{"formula": "TaSe₃", "sg": "P2₁/m", "xc": "rev-vdW-DF2", "density of states within about 0.4 eV of the Fermi level [states/eV per atom]": 0.189}
{"formula": "Hf₆ZrCN₆", "sg": "R3m", "xc": "r2SCAN+SOC", "density of states within about 0.4 eV of the Fermi level [states/eV per atom]": 0.266}
{"formula": "TiIrAl₅", "sg": "P4/mmm", "case": "neutral Ti_Al (11-fold site), 28-atom supercell", "xc": "HSE", "density of states within about 0.4 eV of the Fermi level [states/eV per atom]": 0.324}
{"formula": "Hf₃UN₄", "sg": "Pm3̄m", "xc": "PBEsol+SOC", "density of states within about 0.4 eV of the Fermi level [states/eV per atom]": 0.557, "energy of mixing from UN and HfN in the Fm-3m structure [meV/atom]": -10.25}
{"formula": "Y₃Rh₄In₇", "sg": "P1̄", "xc": "r²SCAN", "density of states within about 0.4 eV of the Fermi level [states/eV per atom]": 0.527}
{"formula": "YMnPt₆", "sg": "P4/mmm", "xc": "GGA-PBEsol", "density of states within about 0.4 eV of the Fermi level [states/eV per atom]": 0.749, "spin polarisation near the Fermi level [%]": 17.53, "largest spin moment on one atom [μB]": 3.797}
{"formula": "Nb₆WPt", "sg": "I4/mmm", "xc": "GGA-PBEsol", "density of states within about 0.4 eV of the Fermi level [states/eV per atom]": 0.790}
{"formula": "Y6Si2SbTe3", "sg": "P-1", "case": "Ge substituting for Si, 1 in 6", "xc": "GGA-PBEsol", "density of states within about 0.4 eV of the Fermi level [states/eV per atom]": 0.248}
{"formula": "Nb₂Pt₃S₆Se₄", "sg": "P3m1", "xc": "LAK", "density of states within about 0.4 eV of the Fermi level [states/eV per atom]": 0.272}
{"formula": "Sc5S7", "sg": "C2/m", "case": "O substituting for S (site 4 of 4), 1 in 21", "xc": "LDA", "density of states within about 0.4 eV of the Fermi level [states/eV per atom]": 0.264}
{"formula": "SnSi₅", "sg": "Cmc2₁", "case": "neutral V_Si (site 3 of 5), 36-atom supercell", "xc": "GGA-PBEsol", "remark": "doubtful: a label or description may not fit the structure that was computed", "density of states within about 0.4 eV of the Fermi level [states/eV per atom]": 0.200}
{"formula": "Mg₂Rh", "sg": "I4/mmm", "case": "neutral V_Mg, 27-atom supercell", "xc": "GGA-PBEsol", "density of states within about 0.4 eV of the Fermi level [states/eV per atom]": 0.388}